Relaxed structures from a DFT study of these cases:
- a Ge dangling bond (backed by three Ge) with added NH2 near the interface of GeO2 on Ge(001)
- a Ge dangling bond (backed by three Ge) near the interface of GeO2 on Ge(001)

They can include metastable forms and reference structures, such as a clean host or a free molecule. Learned potentials proposed many of the starting structures, and made any amorphous part.

A periodic cell (Ge124H7NO63), relaxed in r2SCAN:
195
Lattice="11.3532 0 0 0 11.3532 0 0.4811 -0.3806 28.5721" pbc="T T T"
O 4.961 4.994 0.102
O 5.894 0.268 0.739
O 3.036 3.034 0.841
O 8.639 8.221 0.787
H 11.081 5.427 0.962
Ge 7.21 1.312 1.286
Ge 1.989 7.436 1.278
Ge 9.774 9.507 1.31
Ge 1.875 1.805 1.407
Ge 3.787 9.234 1.422
Ge 4.275 4.122 1.495
Ge 10.127 4.376 1.527
Ge 7.468 7.146 1.642
Ge 2.985 11.283 2.614
Ge 5.908 2.801 2.75
Ge 0.186 8.432 2.662
Ge 8.649 11.24 2.658
Ge 0.145 2.833 2.802
Ge 2.958 5.698 2.772
Ge 5.737 8.44 2.767
Ge 8.721 5.63 3.032
Ge 4.461 1.307 4.099
Ge 10.077 1.309 4.115
Ge 1.527 9.934 4.12
Ge 7.187 9.916 4.135
Ge 1.547 4.268 4.206
Ge 4.406 7.012 4.247
Ge 7.227 4.183 4.279
Ge 10.205 7.079 4.264
Ge 3.013 2.768 5.514
Ge 0.123 -0.061 5.59
Ge 5.832 -0.048 5.615
Ge 8.685 2.729 5.596
Ge 2.962 8.49 5.571
Ge 8.659 8.497 5.551
Ge 0.192 5.636 5.697
Ge 5.806 5.598 5.671
Ge 7.266 1.342 7.043
Ge 1.578 1.369 6.964
Ge 4.391 4.152 7.04
Ge 10.094 4.171 7.025
Ge 7.27 7.055 6.995
Ge 4.406 9.872 7.008
Ge 10.061 9.88 7.029
Ge 1.609 7.058 7.066
Ge 2.982 -0.053 8.396
Ge 0.178 2.761 8.431
Ge 5.838 2.755 8.447
Ge 8.666 5.614 8.406
Ge 5.84 8.448 8.427
Ge 11.493 8.45 8.443
Ge 8.668 -0.069 8.478
Ge 3.005 5.601 8.471
Ge 4.395 1.336 9.845
Ge 7.262 4.203 9.833
Ge 1.591 9.867 9.826
Ge 10.123 1.344 9.871
Ge 1.577 4.169 9.884
Ge 4.452 7.016 9.872
Ge 10.075 7.007 9.857
Ge 7.241 9.853 9.887
Ge 8.702 2.81 11.238
Ge 0.196 -0.101 11.27
Ge 5.776 -0.09 11.274
Ge 3.015 2.748 11.302
Ge 5.849 5.573 11.291
Ge 11.492 5.588 11.277
Ge 8.663 8.415 11.297
Ge 3.018 8.46 11.252
Ge 7.208 1.41 12.569
Ge 1.596 7.021 12.633
Ge 1.624 1.28 12.716
Ge 4.429 4.171 12.74
Ge 10.103 4.175 12.74
Ge 7.24 6.984 12.726
Ge 10.137 9.828 12.679
Ge 4.387 9.853 12.762
Ge 8.632 -0.019 13.883
Ge 5.862 2.732 14.147
Ge 11.565 2.699 14.088
Ge 2.97 5.615 14.089
Ge 0.238 8.394 14.121
Ge 5.785 8.381 14.143
Ge 8.678 5.605 14.166
Ge 2.996 -0.098 14.267
Ge 7.331 9.864 15.304
Ge 10.063 1.254 15.381
Ge 1.636 4.12 15.496
Ge 7.273 4.159 15.587
Ge 4.287 7.025 15.621
Ge 10.193 6.959 15.558
Ge 4.535 1.267 15.654
Ge 1.571 9.784 15.718
Ge 9.177 8.933 16.566
Ge 10.893 10.756 16.709
Ge 8.957 2.871 16.832
Ge 3.347 3.033 16.924
Ge 11.364 5.262 16.9
Ge 5.645 5.451 16.891
Ge 6.05 11.125 16.897
O 10.122 4.082 17.346
Ge 2.976 8.418 17.274
O 4.481 4.266 17.544
H 6.937 0.628 17.799
H 0.599 5.652 18.235
O 6.42 6.392 18.189
O 8.424 8.796 18.179
O 10.791 0.14 18.333
O 8.49 2.131 18.382
O 2.545 2.442 18.388
Ge 4.749 9.703 18.393
O 2.108 7.463 18.569
O 4.025 11.075 19.249
O 10.714 7.494 19.374
O 6.731 3.828 19.607
O 5.526 8.696 19.645
Ge 9.209 8.371 19.68
O 1.109 9.768 19.724
Ge 6.371 7.166 19.762
Ge 0.995 8.025 19.811
Ge 8.247 2.971 19.891
Ge 11.047 10.792 19.902
Ge 2.612 2.906 20.071
O 9.61 4.006 20.216
O 1.12 3.722 20.431
O 3.863 4.084 20.359
O 7.978 7.421 20.455
O 9.699 9.835 20.518
Ge 5.522 4.346 20.78
Ge 3.991 0.197 20.918
O 11.394 0.774 20.931
O 5.644 6.083 20.944
O 2.812 1.472 21.045
O 8.059 1.882 21.248
Ge 10.974 3.9 21.298
O 5.596 0.725 21.361
O 1.363 7.578 21.462
O 3.539 10.151 21.851
O 10.963 5.452 22.052
Ge 6.591 1.87 22.222
O 5.923 3.501 22.268
Ge 11.181 1.112 22.63
O 10.704 2.787 22.607
O 5.742 8.353 22.598
Ge 0.547 6.715 22.759
Ge 4.463 9.446 23.144
O 9.983 0.049 23.259
O 3.358 2.827 23.512
O 1.253 0.953 23.628
O 10.594 7.564 23.607
O 7.807 6.45 23.721
O 6.976 1.442 23.858
H 3.943 3.46 23.945
O 1.822 6.196 23.851
Ge 6.219 7.199 23.852
O 4.795 6.142 24.074
O 3.292 8.596 24.131
O 5.077 10.778 24.072
Ge 2.077 2.209 24.519
Ge 9.368 6.728 24.57
Ge 3.265 6.905 24.57
O 8.014 10.314 24.716
Ge 6.576 -0.022 24.752
Ge 9.574 -0.229 24.945
O 0.994 3.524 24.877
O 10.087 5.213 25.057
O 6.205 8.298 25.229
O 10.774 9.99 25.525
H 9.496 1.018 25.795
O 2.791 1.471 25.915
Ge 11.248 4.282 25.974
O 8.972 7.67 25.999
O 3.125 6.727 26.314
O 6.227 0.395 26.396
Ge 7.365 8.106 26.536
O 10.369 3.005 26.8
O 1.946 10.113 26.846
O 0.503 7.758 26.85
Ge 11.65 9.488 26.924
Ge 2.634 0.346 27.217
O 0.864 5.107 27.189
O 6.549 6.704 27.257
Ge 1.732 6.626 27.414
O 7.281 9.512 27.528
O 8.089 4.333 27.644
H 3.853 9.101 27.589
Ge 5.822 10.66 27.737
H 5.151 8.11 27.82
O 4.157 0.089 27.975
N 4.731 9.003 28.103
Ge 9.319 3.196 28.207
Ge 6.98 5.457 28.421
O 10.833 9.929 28.411
O 1.566 0.996 28.456
O 8.532 1.63 28.454

A periodic cell (Ge124H7NO63), relaxed in r2SCAN:
195
Lattice="11.3532 0 0 0 11.3532 0 0.4811 -0.3806 28.5721" pbc="T T T"
O 4.972 4.956 0.178
O 5.857 0.59 0.625
O 3.19 2.851 0.841
O 8.618 8.243 0.764
H 11.153 5.44 1.051
Ge 9.812 9.464 1.326
Ge 7.279 1.379 1.362
Ge 1.958 1.701 1.435
Ge 1.925 7.289 1.394
Ge 3.697 9.056 1.363
Ge 4.3 4.049 1.55
Ge 10.185 4.373 1.551
Ge 7.493 7.135 1.656
Ge 3.019 11.154 2.609
Ge 0.152 8.349 2.732
Ge 5.712 8.393 2.738
Ge 8.64 11.173 2.671
Ge 0.175 2.762 2.783
Ge 5.938 2.791 2.842
Ge 2.933 5.572 2.839
Ge 8.739 5.599 3.045
Ge 4.473 1.226 4.111
Ge 10.083 1.258 4.11
Ge 7.171 9.839 4.145
Ge 1.53 9.87 4.137
Ge 4.416 6.944 4.244
Ge 1.541 4.16 4.262
Ge 7.257 4.176 4.338
Ge 10.185 7.025 4.332
Ge 3.024 2.68 5.549
Ge 8.71 2.689 5.614
Ge 2.972 8.426 5.575
Ge 8.644 8.452 5.593
Ge 0.128 11.245 5.598
Ge 5.845 11.246 5.635
Ge 0.195 5.57 5.729
Ge 5.807 5.57 5.709
Ge 1.575 1.31 6.995
Ge 7.26 7.021 7.041
Ge 4.404 9.82 7.021
Ge 10.062 9.842 7.046
Ge 7.276 1.302 7.051
Ge 4.395 4.101 7.056
Ge 10.097 4.125 7.063
Ge 1.616 7.009 7.08
Ge 2.982 -0.107 8.417
Ge 8.665 5.575 8.432
Ge 8.673 -0.101 8.495
Ge 0.183 2.719 8.459
Ge 5.846 2.714 8.461
Ge 3.01 5.558 8.487
Ge 0.144 8.409 8.454
Ge 5.831 8.417 8.46
Ge 1.585 9.827 9.849
Ge 4.395 1.299 9.853
Ge 10.12 1.313 9.896
Ge 1.577 4.138 9.902
Ge 7.258 4.17 9.854
Ge 4.444 6.982 9.895
Ge 10.075 6.977 9.87
Ge 7.237 9.83 9.903
Ge 0.192 -0.13 11.289
Ge 5.775 -0.113 11.291
Ge 3.018 2.718 11.31
Ge 8.7 2.786 11.26
Ge 5.846 5.547 11.31
Ge 11.493 5.565 11.292
Ge 3.012 8.428 11.276
Ge 8.662 8.393 11.304
Ge 7.198 1.394 12.587
Ge 1.625 1.258 12.725
Ge 4.417 4.151 12.749
Ge 1.583 7.003 12.657
Ge 7.237 6.972 12.734
Ge 10.124 9.806 12.694
Ge 10.101 4.161 12.755
Ge 4.38 9.834 12.777
Ge 8.62 -0.037 13.895
Ge 11.571 2.686 14.092
Ge 2.963 5.599 14.102
Ge 11.578 8.385 14.142
Ge 5.846 2.721 14.157
Ge 8.679 5.607 14.172
Ge 5.783 8.37 14.157
Ge 2.99 -0.115 14.283
Ge 7.309 9.865 15.33
Ge 10.065 1.242 15.371
Ge 1.625 4.115 15.512
Ge 7.255 4.169 15.57
Ge 4.277 7.019 15.627
Ge 10.177 6.967 15.585
Ge 4.517 1.264 15.67
Ge 1.554 9.778 15.737
Ge 9.162 8.952 16.589
Ge 10.888 10.771 16.74
Ge 8.944 2.878 16.771
Ge 3.333 3.034 16.941
Ge 11.35 5.262 16.909
Ge 5.641 5.458 16.897
Ge 6.02 11.126 16.924
O 10.093 4.088 17.319
Ge 2.957 8.402 17.282
O 4.49 4.255 17.541
H 6.909 0.623 17.828
O 6.394 6.43 18.191
O 8.396 8.849 18.2
O 8.464 2.145 18.317
H 0.577 5.612 18.26
O 10.8 0.17 18.363
O 2.534 2.46 18.418
Ge 4.703 9.713 18.417
O 2.091 7.423 18.564
O 10.676 7.506 19.325
O 3.94 11.042 19.308
O 6.759 3.899 19.56
Ge 9.201 8.411 19.685
O 5.506 8.725 19.664
O 1.117 9.741 19.664
Ge 8.265 3.009 19.812
Ge 6.371 7.209 19.762
Ge 0.961 8.004 19.783
Ge 11.091 10.796 19.917
Ge 2.631 2.954 20.092
O 9.653 3.994 20.171
O 3.871 4.162 20.307
O 1.147 3.759 20.504
O 7.971 7.467 20.468
O 9.735 9.851 20.537
Ge 5.533 4.395 20.73
Ge 3.977 0.204 20.963
O 11.539 0.726 20.976
O 5.67 6.122 20.959
O 2.895 1.558 21.102
O 8.059 1.875 21.124
Ge 10.966 3.894 21.317
O 5.618 0.65 21.376
O 1.254 7.591 21.454
O 3.49 10.246 22.002
Ge 6.608 1.885 22.102
O 10.882 5.434 22.092
O 5.917 3.495 22.184
O 10.673 2.739 22.588
O 5.688 8.436 22.616
Ge 11.268 1.102 22.661
Ge 0.442 6.738 22.762
O 10.131 -0.044 23.27
Ge 4.433 9.504 23.266
O 3.369 2.993 23.537
O 10.484 7.586 23.61
O 1.325 1.05 23.696
O 7.054 1.5 23.727
O 7.734 6.461 23.703
O 1.739 6.248 23.825
Ge 6.137 7.188 23.791
H 3.935 3.657 23.95
O 4.712 6.128 23.951
O 3.274 8.602 24.223
O 5.073 10.818 24.239
Ge 2.114 2.353 24.559
Ge 9.265 6.767 24.6
Ge 3.207 6.881 24.557
Ge 6.634 0.097 24.664
O 7.992 10.343 24.66
Ge 9.594 -0.277 24.926
O 0.968 3.621 24.877
O 10.014 5.273 25.112
O 6.047 8.232 25.213
O 10.546 9.809 25.635
H 9.553 0.999 25.739
O 2.88 1.681 25.981
Ge 11.219 4.355 25.995
O 8.784 7.685 26.03
O 3.103 6.443 26.246
O 6.541 0.734 26.297
O 1.788 10.352 26.448
Ge 7.151 8.066 26.545
O 10.371 3.028 26.784
O 0.678 7.809 26.823
Ge 11.677 9.505 26.904
Ge 2.694 0.345 27.067
O 0.765 5.167 27.257
O 6.463 6.643 27.303
O 4.26 -0.306 27.526
Ge 1.804 6.606 27.458
H 4.159 9.205 27.487
O 6.916 9.506 27.518
Ge 6.019 -0.314 27.578
O 8.068 4.285 27.678
H 4.656 7.633 27.785
N 4.088 8.413 28.108
Ge 9.374 3.226 28.224
O 1.754 0.828 28.458
Ge 6.982 5.425 28.467
O 10.995 9.892 28.478
O 8.68 1.631 28.553

A periodic cell (Ge124H7NO63), relaxed in r2SCAN:
195
Lattice="11.3532 0 0 0 11.3532 0 0.4811 -0.3806 28.5721" pbc="T T T"
O 8.199 1.973 -0.001
N 4.437 8.457 0.009
O 4.923 4.948 0.054
O 5.847 0.514 0.603
O 3.138 2.88 0.789
O 8.499 8.259 0.79
H 11.112 5.455 1.033
Ge 9.694 9.49 1.319
Ge 7.224 1.37 1.355
Ge 1.948 1.707 1.427
Ge 1.878 7.404 1.381
Ge 4.255 4.095 1.462
Ge 10.152 4.393 1.564
Ge 3.739 9.073 1.569
Ge 7.36 7.146 1.655
Ge 0.087 8.415 2.708
Ge 3.026 11.228 2.67
Ge 8.579 11.194 2.699
Ge 0.155 2.774 2.765
Ge 5.881 2.828 2.798
Ge 2.91 5.633 2.777
Ge 5.681 8.382 2.937
Ge 8.674 5.628 3.021
Ge 4.462 1.283 4.144
Ge 10.065 1.268 4.107
Ge 1.503 9.9 4.137
Ge 1.533 4.193 4.221
Ge 7.164 9.867 4.222
Ge 7.229 4.173 4.317
Ge 4.367 6.893 4.321
Ge 10.143 7.051 4.301
Ge 3.005 2.729 5.555
Ge 8.688 2.696 5.603
Ge 2.929 8.432 5.588
Ge 8.641 8.465 5.621
Ge 0.106 11.259 5.607
Ge 5.822 -0.067 5.668
Ge 5.792 5.532 5.741
Ge 0.169 5.591 5.692
Ge 1.556 1.336 6.987
Ge 10.079 4.143 7.041
Ge 7.239 7.025 7.041
Ge 4.375 9.834 7.021
Ge 7.266 1.323 7.071
Ge 4.374 4.099 7.096
Ge 1.577 7.015 7.083
Ge 10.054 9.857 7.066
Ge 2.961 -0.088 8.414
Ge 0.163 2.738 8.449
Ge 8.651 5.585 8.428
Ge 8.659 -0.09 8.506
Ge 5.832 2.716 8.487
Ge 2.986 5.574 8.493
Ge 5.812 8.428 8.454
Ge 11.479 8.418 8.468
Ge 1.576 9.838 9.849
Ge 4.38 1.297 9.864
Ge 10.112 1.326 9.894
Ge 1.561 4.145 9.903
Ge 7.25 4.18 9.859
Ge 4.429 6.994 9.894
Ge 10.058 6.981 9.876
Ge 7.223 9.835 9.904
Ge 5.764 -0.114 11.296
Ge 11.538 -0.12 11.286
Ge 3.005 2.724 11.31
Ge 8.694 2.793 11.26
Ge 5.836 5.559 11.307
Ge 11.48 5.57 11.294
Ge 3.005 8.441 11.275
Ge 8.649 8.398 11.306
Ge 7.195 1.395 12.582
Ge 1.578 7.007 12.649
Ge 1.618 1.262 12.725
Ge 4.413 4.156 12.744
Ge 7.228 6.975 12.736
Ge 10.12 9.812 12.688
Ge 10.094 4.163 12.756
Ge 4.376 9.835 12.781
Ge 8.619 -0.035 13.892
Ge 5.848 2.727 14.148
Ge 11.565 2.688 14.093
Ge 2.959 5.603 14.096
Ge 11.578 8.388 14.132
Ge 8.673 5.606 14.171
Ge 5.78 8.372 14.158
Ge 2.987 -0.112 14.278
Ge 7.318 9.859 15.324
Ge 10.062 1.241 15.373
Ge 1.628 4.114 15.505
Ge 7.258 4.165 15.575
Ge 4.277 7.017 15.622
Ge 10.182 6.961 15.571
Ge 4.526 1.262 15.653
Ge 1.559 9.776 15.728
Ge 9.17 8.939 16.581
Ge 10.89 10.759 16.724
Ge 8.949 2.875 16.783
Ge 6.034 -0.223 16.908
Ge 3.346 3.029 16.919
Ge 11.355 5.262 16.901
Ge 5.642 5.457 16.892
O 10.101 4.087 17.322
Ge 2.967 8.404 17.273
O 4.492 4.253 17.536
H 6.918 0.631 17.815
H 0.578 5.627 18.248
O 6.391 6.435 18.184
O 8.425 8.815 18.2
O 10.805 0.147 18.35
O 8.484 2.147 18.337
O 2.561 2.429 18.391
Ge 4.72 9.717 18.395
O 2.108 7.424 18.557
O 3.97 11.073 19.261
O 10.705 7.478 19.376
O 6.764 3.899 19.559
Ge 9.219 8.382 19.692
O 5.524 8.737 19.651
O 1.126 9.732 19.685
Ge 8.275 3.021 19.826
Ge 6.372 7.211 19.757
Ge 0.995 7.992 19.796
Ge 11.088 10.779 19.905
Ge 2.638 2.938 20.058
O 9.652 4.022 20.187
O 3.87 4.147 20.303
O 1.144 3.745 20.421
O 7.976 7.448 20.465
O 9.736 9.836 20.533
Ge 5.531 4.394 20.722
Ge 4.002 0.219 20.921
O 11.513 0.73 20.946
O 5.654 6.122 20.942
O 2.889 1.548 21.082
O 8.079 1.91 21.158
O 5.635 0.694 21.331
Ge 10.998 3.892 21.292
O 1.357 7.556 21.451
O 3.544 10.213 21.906
Ge 6.611 1.906 22.114
O 10.967 5.42 22.09
O 5.913 3.515 22.189
Ge 11.255 1.092 22.634
O 10.745 2.756 22.584
O 5.728 8.384 22.579
Ge 0.537 6.713 22.759
O 10.038 0.029 23.233
Ge 4.481 9.488 23.181
O 3.428 2.788 23.644
O 10.569 7.564 23.578
O 1.303 0.928 23.667
O 7.045 1.516 23.742
O 7.789 6.444 23.718
Ge 6.19 7.186 23.803
O 1.803 6.228 23.874
H 3.941 3.489 24.064
O 4.752 6.156 24.053
O 3.294 8.635 24.14
O 5.101 10.821 24.131
Ge 2.123 2.152 24.608
Ge 9.357 6.742 24.566
Ge 3.244 6.948 24.591
Ge 6.627 0.096 24.656
O 8.004 10.364 24.689
Ge 9.598 -0.233 24.912
O 1.01 3.454 24.936
O 10.106 5.252 25.108
O 6.145 8.302 25.17
O 10.707 9.921 25.51
H 9.555 1.022 25.756
O 8.943 7.789 25.922
O 2.845 1.345 25.979
Ge 11.265 4.277 25.999
O 6.445 0.692 26.295
O 3.079 6.77 26.331
Ge 7.298 8.066 26.45
O 1.843 9.964 26.711
O 10.36 3.013 26.817
O 11.736 7.668 26.926
Ge 11.55 9.404 26.924
O 6.715 6.521 27.024
Ge 2.715 0.056 27.132
O 0.91 5.061 27.213
Ge 1.707 6.621 27.461
O 7.075 9.488 27.469
O 4.28 10.729 27.539
Ge 6.018 10.937 27.561
H 4.348 8.104 27.742
O 8.043 4.241 27.764
Ge 9.36 3.2 28.261
Ge 6.926 5.45 28.396
H 5.827 8.468 28.387
O 10.746 9.899 28.403
O 1.796 0.667 28.49

A periodic cell (Ge124H7NO63), relaxed in HSE06:
195
Lattice="11.3532 0 0 0 11.3532 0 0.4811 -0.3806 28.5721" pbc="T T T"
O 4.969 5.003 0.136
O 5.911 0.259 0.739
O 8.637 8.24 0.826
O 3.044 3.028 0.874
H 11.096 5.435 0.98
Ge 7.205 1.31 1.306
Ge 1.989 7.437 1.289
Ge 9.777 9.515 1.335
Ge 1.878 1.806 1.424
Ge 3.79 9.238 1.442
Ge 4.274 4.124 1.513
Ge 10.133 4.385 1.538
Ge 7.47 7.154 1.657
Ge 2.984 11.284 2.632
Ge 0.188 8.431 2.675
Ge 8.647 11.245 2.678
Ge 0.143 2.834 2.812
Ge 5.902 2.8 2.765
Ge 2.955 5.701 2.783
Ge 5.735 8.439 2.787
Ge 8.721 5.631 3.043
Ge 4.457 1.307 4.114
Ge 10.077 1.312 4.127
Ge 1.527 9.933 4.131
Ge 7.184 9.918 4.15
Ge 1.544 4.27 4.215
Ge 7.227 4.181 4.288
Ge 4.403 7.011 4.26
Ge 10.205 7.08 4.275
Ge 3.01 2.769 5.521
Ge 0.121 -0.061 5.598
Ge 5.829 -0.048 5.626
Ge 8.685 2.73 5.604
Ge 2.959 8.49 5.579
Ge 8.658 8.498 5.558
Ge 0.19 5.636 5.705
Ge 5.804 5.596 5.678
Ge 7.264 1.343 7.049
Ge 1.576 1.37 6.968
Ge 4.388 4.151 7.045
Ge 10.091 4.172 7.032
Ge 7.269 7.054 6.998
Ge 4.403 9.872 7.015
Ge 10.058 9.88 7.035
Ge 1.606 7.059 7.073
Ge 2.978 -0.052 8.399
Ge 0.175 2.761 8.433
Ge 8.664 5.615 8.409
Ge 5.839 8.447 8.428
Ge 11.489 8.45 8.446
Ge 8.665 -0.07 8.482
Ge 5.835 2.755 8.45
Ge 3.002 5.601 8.473
Ge 4.391 1.336 9.846
Ge 7.259 4.204 9.833
Ge 1.587 9.867 9.826
Ge 10.121 1.344 9.871
Ge 1.574 4.168 9.884
Ge 4.45 7.015 9.869
Ge 10.072 7.009 9.859
Ge 7.238 9.852 9.887
Ge 8.699 2.811 11.234
Ge 3.016 8.46 11.246
Ge 0.191 -0.101 11.268
Ge 5.773 -0.093 11.271
Ge 3.011 2.747 11.302
Ge 5.843 5.573 11.288
Ge 11.489 5.587 11.275
Ge 8.66 8.417 11.298
Ge 7.205 1.409 12.561
Ge 1.595 7.021 12.625
Ge 1.619 1.277 12.711
Ge 4.425 4.171 12.736
Ge 10.1 4.174 12.734
Ge 7.234 6.984 12.72
Ge 10.134 9.83 12.679
Ge 4.381 9.852 12.756
Ge 8.628 -0.016 13.88
Ge 5.857 2.728 14.133
Ge 11.561 2.698 14.08
Ge 2.964 5.616 14.084
Ge 0.238 8.395 14.11
Ge 5.78 8.381 14.135
Ge 8.672 5.604 14.152
Ge 2.989 -0.102 14.258
Ge 7.322 9.867 15.296
Ge 10.057 1.261 15.376
Ge 1.629 4.119 15.488
Ge 10.189 6.961 15.534
Ge 4.528 1.265 15.637
Ge 7.266 4.156 15.568
Ge 4.283 7.027 15.613
Ge 1.565 9.782 15.707
Ge 9.177 8.935 16.543
Ge 10.89 10.76 16.697
Ge 8.947 2.878 16.823
Ge 3.342 3.027 16.905
Ge 11.35 5.265 16.88
Ge 5.641 5.446 16.871
Ge 6.037 11.127 16.889
O 10.101 4.099 17.317
Ge 2.968 8.416 17.263
O 4.481 4.256 17.502
H 6.926 0.633 17.788
H 0.593 5.662 18.209
O 6.421 6.365 18.173
O 8.443 8.778 18.155
O 10.805 0.118 18.328
O 8.474 2.142 18.368
O 2.567 2.427 18.374
Ge 4.739 9.701 18.385
O 2.099 7.455 18.544
O 4.035 11.055 19.269
O 10.71 7.479 19.365
O 6.736 3.828 19.615
O 5.529 8.671 19.598
Ge 6.373 7.151 19.734
Ge 9.21 8.357 19.657
O 1.101 9.735 19.706
Ge 0.99 7.999 19.792
Ge 8.243 2.965 19.884
Ge 11.056 10.769 19.892
Ge 2.622 2.896 20.05
O 9.617 3.976 20.212
O 3.868 4.073 20.332
O 1.119 3.686 20.401
O 7.974 7.414 20.422
O 9.703 9.818 20.487
Ge 5.518 4.345 20.77
Ge 4.003 0.191 20.928
O 11.436 0.717 20.944
O 5.64 6.078 20.914
O 2.846 1.481 21.037
O 8.044 1.884 21.239
Ge 10.986 3.873 21.28
O 5.597 0.72 21.381
O 1.342 7.554 21.441
O 3.554 10.161 21.877
O 10.994 5.412 22.047
Ge 6.589 1.876 22.22
O 5.915 3.498 22.25
Ge 11.216 1.086 22.628
O 10.723 2.75 22.575
O 5.728 8.339 22.606
Ge 0.543 6.697 22.745
Ge 4.472 9.444 23.163
O 10.032 0.024 23.273
O 1.281 0.969 23.633
O 3.36 2.862 23.555
O 10.579 7.522 23.59
O 7.794 6.431 23.713
O 1.824 6.211 23.835
Ge 6.21 7.18 23.844
O 6.959 1.46 23.859
H 3.954 3.474 23.998
O 4.785 6.138 24.08
O 3.308 8.589 24.147
O 5.1 10.762 24.089
Ge 2.081 2.223 24.54
Ge 9.351 6.703 24.557
Ge 3.259 6.9 24.572
O 8.017 10.352 24.717
Ge 6.58 0.003 24.764
Ge 9.586 -0.227 24.948
O 0.974 3.51 24.899
O 10.071 5.201 25.068
O 6.212 8.27 25.217
O 10.744 9.983 25.575
H 9.525 1.038 25.775
O 2.78 1.492 25.941
Ge 11.232 4.278 25.986
O 8.95 7.644 25.978
O 3.1 6.71 26.308
O 6.228 0.4 26.407
Ge 7.358 8.096 26.526
O 10.355 3.014 26.821
O 1.932 10.145 26.842
O 0.518 7.78 26.901
Ge 11.653 9.503 26.954
Ge 2.638 0.357 27.229
O 0.838 5.122 27.189
O 6.55 6.716 27.284
Ge 1.727 6.621 27.424
O 7.267 9.51 27.496
H 3.872 9.103 27.614
O 8.081 4.334 27.68
Ge 5.827 10.664 27.744
H 5.172 8.123 27.857
O 4.161 0.078 27.969
N 4.744 9.01 28.135
Ge 9.314 3.202 28.227
Ge 6.976 5.465 28.437
O 10.857 9.934 28.449
O 1.582 0.996 28.476
O 8.538 1.643 28.498
